Relaxed structures from a DFT study of an N vacancy near the interface of Si3N4 on the polar faces of GaN

They can include metastable forms and reference structures, such as a clean host or a free molecule. Learned potentials proposed many of the starting structures, and made any amorphous part.

A periodic cell (Ga75H21N145Si50, charge +1), relaxed in HSE06:
291
Lattice="11.4786 0 0 -0.4415 11.4701 0 -0.2932 -0.2245 23.9293" pbc="T T T"
N 10.242 1.18 0.465
N 0.064 6.515 0.614
N 9.231 4.341 0.706
N 6.156 4.896 0.745
N 7.073 1.906 0.791
N 3.914 2.625 0.817
N 10.604 9.562 0.812
N 1.773 0.365 0.89
N 0.827 3.479 0.872
N 3.104 5.712 0.879
N 8.354 7.29 0.913
N 5.314 8.017 0.928
N 2.224 8.796 0.872
N 7.484 10.341 0.883
N 4.395 11.11 0.935
Ga 8.808 2.445 1.275
Ga 9.296 10.903 1.318
Ga 0.472 1.602 1.403
Ga 5.757 3.094 1.424
Ga 4.796 6.209 1.421
Ga 1.833 6.964 1.394
Ga 10.182 7.773 1.381
Ga 0.898 10.115 1.42
Ga 6.655 0.223 1.48
Ga 2.649 4.019 1.47
Ga 11.002 4.784 1.462
Ga 7.875 5.495 1.46
Ga 7.049 8.573 1.522
Ga 3.974 9.273 1.532
Ga 3.416 0.88 1.568
N 8.838 2.463 3.281
N 10.139 7.797 3.328
N 9.257 10.894 3.292
N 6.6 0.149 3.413
N 0.399 1.688 3.364
N 5.697 3.208 3.373
N 2.616 3.952 3.411
N 11.005 4.775 3.368
N 7.906 5.504 3.376
N 4.854 6.27 3.39
N 1.729 7.043 3.369
N 7.048 8.579 3.433
N 3.948 9.326 3.444
N 0.853 10.079 3.388
N 3.513 0.915 3.476
Ga 1.714 0.4 4.031
Ga 10.127 1.192 4.005
Ga 7.058 1.954 3.983
Ga 0.847 3.461 4.018
Ga 9.243 4.227 4
Ga 6.136 4.986 4.028
Ga 3.063 5.763 3.992
Ga -0.017 6.554 4.031
Ga 8.379 7.294 4.017
Ga 2.159 8.817 4.043
Ga 10.565 9.602 3.987
Ga 7.506 10.376 4.025
Ga 3.945 2.706 4.066
Ga 5.276 8.042 4.056
Ga 4.399 11.115 4.074
N 7.03 1.962 5.943
N 9.232 4.251 5.944
N 10.547 9.622 5.942
N 1.709 0.43 5.988
N 10.112 1.198 5.963
N 3.928 2.724 6.001
N 0.833 3.485 5.966
N 6.136 5.005 5.966
N 3.043 5.779 5.952
N -0.049 6.557 5.97
N 8.36 7.318 5.954
N 5.255 8.069 5.988
N 2.151 8.849 5.985
N 7.48 10.385 5.968
N 4.374 11.136 6.01
Ga 6.586 0.183 6.612
Ga 3.472 0.941 6.63
Ga 0.397 1.71 6.635
Ga 8.783 2.47 6.597
Ga 5.698 3.222 6.609
Ga 2.597 4.003 6.614
Ga 10.998 4.766 6.599
Ga 7.901 5.533 6.572
Ga 4.804 6.277 6.601
Ga 1.729 7.058 6.598
Ga 10.117 7.853 6.604
Ga 7.025 8.598 6.586
Ga 3.92 9.346 6.611
Ga 0.825 10.123 6.633
Ga 9.237 10.887 6.622
N 8.761 2.492 8.546
N 10.993 4.788 8.548
N 7.882 5.565 8.506
N 4.791 6.285 8.546
N 1.714 7.077 8.534
N 7.003 8.621 8.525
N 3.901 9.352 8.547
N 6.556 0.187 8.568
N 3.456 0.96 8.581
N 0.39 1.726 8.601
N 5.675 3.231 8.555
N 2.581 4.014 8.566
N 10.106 7.898 8.551
N 0.816 10.142 8.598
N 9.218 10.904 8.578
Ga 9.205 4.3 9.127
Ga -0.058 6.601 9.144
Ga 8.336 7.353 9.133
Ga 5.239 8.08 9.138
Ga 10.088 1.224 9.197
Ga 6.997 1.971 9.197
Ga 3.901 2.747 9.214
Ga 0.832 3.515 9.24
Ga 6.129 5.017 9.157
Ga 3.014 5.799 9.196
Ga 2.14 8.849 9.203
Ga 7.447 10.39 9.195
Ga 4.326 11.135 9.177
Ga 1.711 0.444 9.271
Ga 10.542 9.67 9.286
N 9.181 4.358 11.048
N 10.05 1.26 11.135
N 6.124 5 11.105
N 2.99 5.821 11.139
N -0.087 6.655 11.066
N 8.327 7.395 11.051
N 5.237 8.066 11.072
N 2.138 8.834 11.147
N 4.272 11.102 11.116
N 6.978 1.966 11.165
N 3.883 2.771 11.171
N 0.81 3.548 11.233
N 7.418 10.402 11.162
N 1.712 0.453 11.251
N 10.532 9.751 11.314
Ga 10.939 4.886 11.647
Ga 6.469 0.158 11.727
Ga 8.758 2.584 11.689
Ga 7.851 5.639 11.709
Ga 4.784 6.279 11.689
Ga 6.979 8.601 11.719
Ga 3.911 9.29 11.735
Ga 3.487 0.976 11.839
Ga 0.34 1.731 11.834
Ga 5.655 3.236 11.761
Ga 1.652 7.068 11.805
Ga 10.064 7.914 11.765
Ga 2.585 4.072 11.899
Ga 0.916 10.117 11.939
Ga 9.109 11.02 11.859
H 3.825 1.168 13.445
H 0.181 1.559 13.379
N 8.895 3.004 13.537
N 6.079 -0.005 13.565
N 10.753 5.234 13.579
N 8.026 5.803 13.626
N 4.986 6.158 13.583
N 6.934 8.333 13.622
N 1.345 7.177 13.727
N 9.933 7.839 13.681
N 4.007 8.724 13.73
N 2.909 4.329 13.777
N 1.521 9.88 13.835
N 8.964 0.061 13.916
N 5.545 3.175 13.854
H -0.06 4.572 14
H 6.512 3.432 14.075
Si 9.109 4.619 14.072
H 4.215 9.663 14.098
Si 8.322 7.432 14.178
Si 5.44 7.662 14.212
Si 4.511 4.71 14.309
Si -0.258 6.858 14.271
H 0.411 2.727 14.435
Si 2.319 8.399 14.449
Si 5.553 1.359 14.523
H 9.29 11.058 14.471
Si 6.933 11.203 14.646
Si 8.786 1.765 14.68
N 0.526 3.454 15.143
Si 0.749 10.671 15.061
Si 2.15 3.956 15.249
N 7.21 1.415 15.273
N 1.452 0.856 15.445
N 10.527 10.766 15.505
N 9.178 4.396 15.744
N 3.346 2.774 15.805
N 4.634 0.549 15.895
N 10.034 1.932 15.895
N 5.609 7.705 15.931
N 8.347 7.795 15.913
N 4.654 4.904 16.031
N -0.395 6.784 16.031
N 6.607 10.249 16.027
N 2.713 8.088 16.138
Si -0.184 0.868 16.205
Si 2.97 1.208 16.191
Si 10.591 3.543 16.16
N 1.95 5.249 16.436
H 8.975 5.168 16.359
Si 6.949 8.61 16.533
N 1.075 9.968 16.593
H 6.607 2.246 16.765
Si 4.586 3.397 16.835
Si 9.743 7.523 16.859
Si 4.255 7.955 16.903
Si 5.197 10.918 16.899
Si -0.522 10.201 17.099
Si 3.441 5.375 17.216
Si 0.536 5.811 17.195
Si 2.408 9.416 17.406
N 4.165 9.645 17.366
N 5.942 2.625 17.465
N 11.082 4.236 17.623
N 2.538 1.282 17.847
N 10.106 8.948 17.761
N 11.198 0.278 17.89
H 6.877 6.088 17.959
H 1.759 0.7 18.128
N 9.477 6.42 18.127
N 4.018 6.676 18.12
N 3.611 3.924 18.188
H 9.139 2.067 18.337
N 6.895 8.819 18.286
N 6.55 0.16 18.352
N 0.738 6.826 18.674
Si 6.016 1.707 18.902
Si 2.851 2.58 18.893
Si 8.02 6.039 18.887
Si 7.093 10.373 19.049
N 9.759 2.162 19.144
Si 10.14 3.862 19.085
N 8.476 4.473 19.421
Si 10.708 6.448 19.379
Si 10.143 9.2 19.445
Si 10.455 0.612 19.461
Si 1.918 10.048 19.658
N 8.905 10.598 19.701
N 4.304 1.904 19.772
Si 4.307 6.09 19.793
Si 6.487 8.147 19.948
N 0.1 9.953 19.88
N 3.868 10.447 20.029
N 1.633 2.912 20.068
N -0.376 4.895 20.079
N 5.492 4.764 20.158
N 6.625 2.474 20.305
N 7.606 6.911 20.349
Si 1.649 7.094 20.27
N 10.075 7.733 20.281
N 2.626 5.67 20.361
N 4.938 7.619 20.39
N 2.393 8.557 20.422
N 2.204 0.236 20.455
Si 7.218 4.075 20.474
N 6.685 9.754 20.605
Si 3.864 0.41 20.684
Si 5.053 3.184 20.717
Si 1.278 4.517 20.671
H -0.031 10.393 20.787
Si 3.973 8.987 20.913
N 11.086 0.88 21.148
Si 1.243 1.464 21.076
Si 8.142 10.163 21.419
Si 8.916 7.345 21.468
N 0.684 7.187 21.769
H 0.317 8.13 21.758
N 8.581 0.287 22.102
N 7.401 4.25 22.209
N 4.576 3.4 22.337
N 8.7 8.832 22.253
N 4.138 0.735 22.378
N 0.851 4.7 22.366
N 9.601 5.934 22.384
Si 9.946 1.252 22.539
H 5.388 5.948 22.517
H 7.742 0.563 22.611
N 1.739 2.146 22.587
N 10.2 2.99 22.555
N 4.181 9.297 22.563
Si -0.139 6.072 22.759
Si 9.013 4.325 22.873
Si 5.793 4.598 22.931
Si 3.471 2.232 23.041
Si 0.462 3.243 23.088
Si 3.991 10.761 23.186
H 10.21 9.303 23.722
H 8.038 7.139 23.83
H 4.937 7.942 23.844
H 2.019 8.561 23.785
H 7.172 10.013 23.801

A periodic cell (Ga75H21N145Si50, net moment 1 μB), relaxed in HSE06:
291
Lattice="11.4786 0 0 -0.4415 11.4701 0 -0.2932 -0.2245 23.9293" pbc="T T T"
N 10.238 1.202 0.472
N 0.06 6.536 0.607
N 9.23 4.364 0.706
N 6.15 4.92 0.743
N 7.082 1.947 0.835
N 3.911 2.639 0.813
N 10.607 9.58 0.811
N 1.755 0.392 0.912
N 0.821 3.502 0.872
N 3.102 5.729 0.882
N 8.354 7.307 0.915
N 5.319 8.039 0.921
N 2.223 8.819 0.859
N 7.51 10.363 0.922
N 4.427 11.136 0.937
Ga 8.813 2.47 1.284
Ga 9.307 10.925 1.325
Ga 0.469 1.627 1.409
Ga 5.747 3.117 1.423
Ga 4.794 6.241 1.408
Ga 1.838 6.995 1.372
Ga 10.18 7.794 1.376
Ga 0.905 10.135 1.405
Ga 6.653 0.244 1.478
Ga 3.442 0.857 1.516
Ga 2.652 4.029 1.457
Ga 11.002 4.809 1.457
Ga 7.869 5.514 1.455
Ga 7.048 8.597 1.518
Ga 3.98 9.333 1.475
N 8.846 2.487 3.295
N 10.138 7.817 3.327
N 9.266 10.915 3.304
N 6.611 0.175 3.43
N 0.395 1.714 3.373
N 5.693 3.232 3.378
N 2.614 3.971 3.406
N 11.005 4.799 3.367
N 7.905 5.523 3.375
N 4.853 6.292 3.385
N 1.729 7.064 3.358
N 7.049 8.599 3.435
N 3.95 9.347 3.422
N 0.853 10.094 3.384
N 3.515 0.933 3.455
Ga 1.722 0.421 4.005
Ga 10.129 1.212 4.009
Ga 7.059 1.977 3.974
Ga 3.94 2.716 4.049
Ga 0.847 3.484 4.012
Ga 9.243 4.251 3.998
Ga 6.132 5.008 4.022
Ga 3.062 5.783 3.974
Ga -0.014 6.578 4.021
Ga 8.377 7.315 4.01
Ga 5.27 8.069 4.037
Ga 2.17 8.839 4.022
Ga 10.57 9.622 3.983
Ga 7.509 10.398 4.019
Ga 4.401 11.134 4.051
N 7.029 1.984 5.944
N 9.232 4.272 5.946
N 3.041 5.797 5.944
N 10.547 9.639 5.943
N 1.708 0.449 5.977
N 10.111 1.216 5.971
N 3.924 2.741 5.994
N 0.831 3.506 5.965
N 6.134 5.025 5.964
N -0.049 6.576 5.966
N 8.359 7.336 5.953
N 5.253 8.088 5.98
N 2.152 8.866 5.975
N 7.481 10.402 5.97
N 4.373 11.154 6.001
Ga 6.584 0.202 6.597
Ga 3.471 0.957 6.615
Ga 0.399 1.726 6.625
Ga 8.781 2.489 6.592
Ga 5.694 3.241 6.598
Ga 2.597 4.022 6.602
Ga 10.998 4.786 6.593
Ga 7.899 5.552 6.566
Ga 4.801 6.298 6.588
Ga 1.729 7.078 6.586
Ga 10.116 7.87 6.597
Ga 7.022 8.616 6.576
Ga 3.92 9.366 6.597
Ga 0.827 10.142 6.619
Ga 9.237 10.903 6.618
N 8.759 2.509 8.544
N 5.67 3.248 8.549
N 10.99 4.805 8.545
N 7.878 5.581 8.503
N 4.787 6.302 8.539
N 1.711 7.093 8.527
N 10.103 7.913 8.548
N 6.999 8.637 8.52
N 3.898 9.368 8.54
N 6.553 0.204 8.562
N 3.453 0.976 8.573
N 0.388 1.742 8.596
N 2.578 4.031 8.56
N 0.814 10.158 8.591
N 9.215 10.919 8.577
Ga 9.202 4.316 9.121
Ga 6.124 5.033 9.149
Ga -0.061 6.618 9.138
Ga 8.332 7.369 9.127
Ga 5.235 8.096 9.13
Ga 10.086 1.24 9.19
Ga 6.992 1.987 9.187
Ga 3.897 2.762 9.205
Ga 0.83 3.531 9.232
Ga 3.01 5.816 9.188
Ga 2.137 8.865 9.194
Ga 7.442 10.406 9.187
Ga 4.323 11.151 9.166
Ga 1.709 0.459 9.262
Ga 10.541 9.685 9.279
N 9.176 4.372 11.044
N 8.322 7.408 11.046
N 10.045 1.273 11.13
N 6.118 5.014 11.1
N 2.985 5.835 11.134
N -0.092 6.669 11.061
N 5.23 8.079 11.066
N 2.132 8.848 11.141
N 4.267 11.115 11.108
N 1.706 0.465 11.242
N 6.973 1.98 11.159
N 3.877 2.785 11.164
N 0.805 3.562 11.227
N 7.412 10.415 11.157
N 10.527 9.764 11.311
Ga 10.934 4.899 11.642
Ga 6.463 0.172 11.721
Ga 8.752 2.597 11.682
Ga 7.845 5.652 11.703
Ga 4.779 6.292 11.686
Ga 6.973 8.614 11.714
Ga 3.905 9.304 11.73
Ga 3.481 0.989 11.833
Ga 0.336 1.744 11.826
Ga 5.649 3.248 11.756
Ga 1.647 7.083 11.801
Ga 10.059 7.928 11.761
Ga 2.58 4.085 11.894
Ga 0.911 10.13 11.936
Ga 9.103 11.033 11.854
H 3.801 1.173 13.435
H 0.179 1.57 13.371
N 8.888 3.014 13.53
N 6.074 0.011 13.559
N 10.745 5.245 13.573
N 8.019 5.813 13.621
N 4.978 6.167 13.58
N 6.925 8.342 13.616
N 1.336 7.188 13.723
N 9.924 7.85 13.675
N 3.998 8.735 13.725
N 5.537 3.184 13.849
N 2.901 4.341 13.772
N 1.51 9.889 13.833
N 8.958 0.069 13.911
H -0.069 4.583 13.996
H 6.505 3.442 14.071
Si 9.102 4.628 14.067
H 4.205 9.672 14.097
Si 8.313 7.443 14.175
Si 5.43 7.672 14.21
Si 4.502 4.719 14.308
Si -0.267 6.869 14.268
H 0.404 2.733 14.431
Si 2.31 8.409 14.449
Si 5.552 1.371 14.527
H 9.285 11.067 14.468
Si 6.927 11.212 14.643
Si 8.782 1.774 14.674
N 0.517 3.465 15.135
Si 0.737 10.676 15.062
Si 2.141 3.965 15.245
N 7.207 1.425 15.269
N 1.44 0.861 15.439
N 10.515 10.771 15.505
N 9.169 4.402 15.737
N 3.336 2.781 15.794
N 4.627 0.559 15.887
N 10.029 1.939 15.884
N 5.598 7.714 15.926
N 8.336 7.806 15.908
N 4.643 4.909 16.029
N -0.409 6.791 16.026
N 6.598 10.258 16.021
N 2.703 8.097 16.133
Si -0.194 0.873 16.208
Si 2.959 1.216 16.185
Si 10.583 3.549 16.156
H 8.967 5.171 16.357
N 1.939 5.258 16.43
Si 6.937 8.619 16.534
N 1.065 9.973 16.592
H 6.595 2.255 16.777
Si 4.57 3.401 16.836
Si 9.73 7.531 16.859
Si 4.243 7.962 16.904
Si 5.19 10.927 16.901
Si -0.532 10.208 17.104
Si 3.428 5.379 17.218
Si 0.522 5.815 17.192
Si 2.398 9.428 17.412
N 4.156 9.655 17.356
N 5.923 2.626 17.47
N 11.07 4.24 17.618
N 2.527 1.295 17.837
N 10.093 8.954 17.759
N 11.182 0.287 17.888
H 6.862 6.093 17.952
H 1.783 0.683 18.141
N 9.46 6.423 18.12
N 4.009 6.682 18.117
N 3.592 3.926 18.18
N 6.877 8.825 18.282
N 6.536 0.165 18.352
H 9.088 2.074 18.371
N 0.72 6.826 18.662
Si 5.986 1.708 18.913
Si 2.843 2.579 18.901
Si 8.002 6.046 18.884
N 9.744 2.169 19.147
Si 10.124 3.867 19.083
Si 7.082 10.377 19.052
N 8.459 4.478 19.414
Si 10.692 6.453 19.374
Si 10.129 9.21 19.447
Si 10.443 0.617 19.466
Si 1.927 10.058 19.666
N 8.89 10.606 19.698
N 4.29 1.906 19.773
Si 4.295 6.098 19.8
N 0.088 9.962 19.87
Si 6.458 8.153 19.956
N 3.833 10.443 20.049
N 1.617 2.919 20.065
N -0.392 4.9 20.074
N 5.478 4.764 20.152
N 6.613 2.478 20.304
N 7.588 6.918 20.343
Si 1.634 7.095 20.26
N 10.056 7.738 20.271
N 2.184 0.253 20.437
N 2.61 5.671 20.35
N 4.915 7.623 20.399
N 2.375 8.551 20.401
Si 7.201 4.08 20.472
N 6.675 9.757 20.601
Si 3.841 0.408 20.731
Si 5.039 3.182 20.727
Si 1.265 4.521 20.669
H -0.039 10.408 20.775
Si 3.935 8.988 20.974
N 11.071 0.889 21.15
Si 1.231 1.47 21.081
Si 8.119 10.168 21.433
Si 8.901 7.35 21.463
N 0.666 7.189 21.754
H 0.322 8.14 21.754
N 8.571 0.29 22.111
N 7.39 4.26 22.205
N 4.561 3.426 22.34
N 8.69 8.833 22.25
N 4.133 0.748 22.38
N 0.836 4.709 22.362
N 9.589 5.942 22.378
Si 9.93 1.261 22.545
H 5.39 5.968 22.512
H 7.713 0.526 22.615
N 1.724 2.155 22.588
N 10.186 2.999 22.555
N 4.095 9.293 22.604
Si -0.152 6.083 22.754
Si 9.002 4.334 22.872
Si 5.78 4.614 22.929
Si 3.477 2.213 23.034
Si 0.454 3.25 23.087
Si 4.45 10.82 23.136
H 10.207 9.322 23.721
H 8.035 7.163 23.832
H 4.932 7.981 23.835
H 2.055 8.628 23.774
H 7.125 10.093 23.84

A periodic cell (Ga75H21N145Si50, charge -1), relaxed in HSE06:
291
Lattice="11.4786 0 0 -0.4415 11.4701 0 -0.2932 -0.2245 23.9293" pbc="T T T"
N 10.238 1.211 0.481
N 0.058 6.542 0.603
N 9.233 4.374 0.709
N 6.146 4.933 0.744
N 3.907 2.646 0.815
N 10.617 9.584 0.813
N 1.749 0.402 0.928
N 7.092 1.987 0.886
N 0.818 3.511 0.874
N 3.102 5.734 0.889
N 8.357 7.31 0.921
N 5.327 8.047 0.917
N 2.224 8.823 0.852
N 4.434 11.145 0.937
N 7.544 10.364 0.966
Ga 8.822 2.482 1.295
Ga 9.32 10.931 1.332
Ga 6.651 0.252 1.434
Ga 0.469 1.637 1.413
Ga 5.736 3.131 1.43
Ga 2.655 4.028 1.45
Ga 4.795 6.258 1.4
Ga 1.84 7.007 1.361
Ga 10.18 7.802 1.373
Ga 3.988 9.364 1.436
Ga 0.915 10.139 1.398
Ga 3.461 0.839 1.49
Ga 11.003 4.819 1.456
Ga 7.866 5.519 1.453
Ga 7.051 8.609 1.517
N 8.857 2.497 3.312
N 10.14 7.823 3.33
N 9.278 10.923 3.318
N 6.616 0.186 3.429
N 0.397 1.724 3.38
N 5.687 3.245 3.39
N 2.612 3.979 3.406
N 11.006 4.809 3.369
N 7.905 5.529 3.378
N 4.854 6.3 3.385
N 1.729 7.071 3.356
N 7.051 8.602 3.442
N 3.952 9.351 3.414
N 0.856 10.098 3.386
N 3.515 0.941 3.452
Ga 1.729 0.427 3.991
Ga 10.134 1.219 4.015
Ga 7.059 1.982 3.955
Ga 3.937 2.719 4.043
Ga 0.848 3.493 4.009
Ga 9.245 4.259 4
Ga 6.131 5.016 4.02
Ga 3.063 5.789 3.963
Ga -0.011 6.586 4.018
Ga 8.377 7.321 4.007
Ga 5.268 8.08 4.027
Ga 2.179 8.847 4.011
Ga 10.576 9.627 3.983
Ga 7.509 10.41 4.005
Ga 4.407 11.141 4.026
N 7.03 1.991 5.942
N 3.041 5.802 5.941
N 10.549 9.641 5.947
N 1.708 0.453 5.975
N 10.113 1.221 5.981
N 3.923 2.746 5.996
N 0.831 3.511 5.967
N 9.233 4.279 5.952
N 6.135 5.032 5.968
N -0.048 6.581 5.967
N 8.361 7.34 5.955
N 5.254 8.092 5.979
N 2.154 8.87 5.973
N 7.483 10.406 5.968
N 4.373 11.159 5.994
Ga 6.584 0.207 6.583
Ga 3.473 0.959 6.604
Ga 0.402 1.73 6.621
Ga 8.78 2.494 6.588
Ga 5.695 3.244 6.589
Ga 2.598 4.027 6.597
Ga 10.999 4.791 6.591
Ga 7.898 5.558 6.564
Ga 4.8 6.305 6.583
Ga 1.731 7.084 6.58
Ga 10.117 7.874 6.595
Ga 7.022 8.623 6.568
Ga 3.921 9.373 6.587
Ga 0.83 10.146 6.611
Ga 9.236 10.906 6.613
N 8.758 2.512 8.545
N 5.67 3.251 8.547
N 10.99 4.808 8.546
N 7.877 5.584 8.505
N 4.785 6.304 8.538
N 1.71 7.096 8.526
N 10.102 7.915 8.549
N 6.998 8.639 8.518
N 3.897 9.371 8.536
N 6.552 0.206 8.557
N 3.452 0.978 8.569
N 0.388 1.745 8.597
N 2.577 4.034 8.559
N 0.814 10.159 8.589
N 9.214 10.921 8.578
Ga 9.2 4.318 9.118
Ga 6.122 5.035 9.145
Ga -0.061 6.62 9.135
Ga 8.33 7.372 9.123
Ga 5.234 8.099 9.124
Ga 10.085 1.242 9.185
Ga 6.99 1.988 9.181
Ga 3.896 2.764 9.198
Ga 0.829 3.533 9.228
Ga 3.01 5.818 9.185
Ga 2.137 8.868 9.189
Ga 7.44 10.409 9.181
Ga 4.323 11.153 9.159
Ga 1.709 0.46 9.256
Ga 10.541 9.687 9.275
N 9.174 4.372 11.043
N 8.319 7.409 11.044
N 10.042 1.272 11.128
N 6.116 5.013 11.099
N 2.982 5.835 11.133
N -0.094 6.669 11.06
N 5.228 8.078 11.063
N 2.13 8.848 11.139
N 4.265 11.115 11.104
N 1.704 0.464 11.238
N 6.97 1.98 11.156
N 3.875 2.785 11.16
N 0.803 3.562 11.226
N 7.409 10.415 11.155
N 10.526 9.764 11.31
Ga 10.933 4.899 11.64
Ga 6.46 0.173 11.719
Ga 8.75 2.596 11.678
Ga 7.843 5.652 11.701
Ga 4.776 6.291 11.684
Ga 6.969 8.614 11.711
Ga 3.903 9.305 11.727
Ga 3.477 0.988 11.83
Ga 0.334 1.742 11.822
Ga 5.646 3.247 11.753
Ga 1.644 7.083 11.8
Ga 10.056 7.927 11.759
Ga 2.578 4.085 11.893
Ga 0.91 10.13 11.936
Ga 9.1 11.032 11.852
H 3.788 1.167 13.429
H 0.179 1.567 13.367
N 8.883 3.011 13.527
N 6.071 0.01 13.557
N 10.741 5.242 13.571
N 8.016 5.81 13.619
N 4.974 6.163 13.579
N 6.92 8.336 13.612
N 1.331 7.186 13.721
N 9.919 7.846 13.673
N 3.994 8.732 13.722
N 5.533 3.18 13.847
N 2.896 4.339 13.771
N 1.504 9.886 13.832
N 8.955 0.065 13.909
H -0.073 4.579 13.997
H 6.5 3.438 14.07
Si 9.099 4.625 14.065
H 4.2 9.668 14.098
Si 8.309 7.44 14.175
Si 5.425 7.669 14.21
Si 4.497 4.715 14.31
Si -0.272 6.866 14.269
H 0.401 2.725 14.432
Si 5.551 1.367 14.532
Si 2.305 8.406 14.451
H 9.281 11.064 14.471
Si 6.923 11.208 14.643
Si 8.779 1.77 14.672
N 0.513 3.462 15.13
Si 0.73 10.67 15.064
Si 2.137 3.961 15.245
N 7.206 1.421 15.268
N 1.434 0.855 15.438
N 10.51 10.764 15.508
N 9.165 4.396 15.734
N 3.332 2.774 15.788
N 4.624 0.553 15.886
N 10.028 1.933 15.877
N 5.592 7.709 15.924
N 8.331 7.802 15.905
N 4.637 4.901 16.029
N -0.416 6.786 16.023
N 6.593 10.252 16.016
N 2.699 8.091 16.131
Si -0.199 0.865 16.214
Si 2.953 1.21 16.186
Si 10.579 3.542 16.155
H 8.968 5.165 16.357
N 1.933 5.253 16.428
Si 6.93 8.613 16.535
N 1.06 9.964 16.59
H 6.589 2.25 16.785
Si 4.562 3.393 16.839
Si 9.724 7.528 16.861
Si 4.237 7.955 16.905
Si 5.188 10.922 16.907
Si -0.535 10.202 17.112
Si 3.421 5.371 17.222
Si 0.515 5.808 17.193
Si 2.393 9.424 17.42
N 4.15 9.649 17.351
N 5.913 2.616 17.474
N 11.064 4.233 17.615
N 2.521 1.294 17.833
N 10.085 8.949 17.762
N 11.177 0.284 17.888
H 6.858 6.083 17.943
N 9.452 6.415 18.116
N 4.004 6.674 18.115
H 1.797 0.665 18.151
N 3.581 3.916 18.176
N 6.868 8.816 18.276
N 6.532 0.156 18.353
H 9.042 2.071 18.409
N 0.711 6.818 18.656
Si 5.97 1.696 18.923
Si 2.843 2.566 18.911
Si 7.992 6.038 18.881
N 9.737 2.164 19.15
Si 10.115 3.86 19.084
Si 7.085 10.366 19.055
N 8.45 4.47 19.409
Si 10.684 6.448 19.374
Si 10.433 0.608 19.473
Si 10.115 9.212 19.454
Si 1.937 10.056 19.675
N 8.879 10.604 19.694
N 4.286 1.897 19.774
Si 4.289 6.091 19.808
N 0.082 9.958 19.865
Si 6.439 8.143 19.957
N 1.611 2.913 20.065
N 5.469 4.752 20.15
N -0.399 4.894 20.07
N 3.813 10.433 20.061
N 6.61 2.47 20.306
N 2.6 5.661 20.344
N 7.576 6.907 20.336
Si 1.627 7.088 20.256
N 10.042 7.733 20.267
N 2.176 0.253 20.433
N 4.9 7.613 20.405
N 2.368 8.538 20.39
Si 7.191 4.074 20.473
N 6.668 9.739 20.592
Si 5.034 3.167 20.74
Si 1.258 4.513 20.671
Si 3.833 0.393 20.776
H -0.041 10.415 20.765
Si 3.915 8.984 21.019
N 11.063 0.886 21.15
Si 1.226 1.463 21.089
Si 8.889 7.341 21.461
Si 8.077 10.156 21.472
N 0.655 7.181 21.743
H 0.326 8.137 21.75
N 8.564 0.284 22.123
N 7.385 4.26 22.205
N 4.555 3.436 22.346
N 8.675 8.815 22.255
N 4.139 0.75 22.392
N 0.825 4.706 22.361
N 9.583 5.937 22.374
H 5.396 5.974 22.507
H 7.678 0.459 22.625
Si 9.916 1.256 22.551
N 1.712 2.152 22.593
N 10.176 2.997 22.557
N 4.057 9.306 22.631
Si -0.16 6.08 22.751
Si 8.996 4.331 22.873
Si 5.774 4.618 22.929
Si 3.487 2.191 23.033
Si 0.446 3.245 23.088
Si 4.705 10.813 23.102
H 10.214 9.329 23.724
H 8.034 7.176 23.838
H 4.933 8.004 23.83
H 2.08 8.653 23.768
H 7.047 10.167 23.891
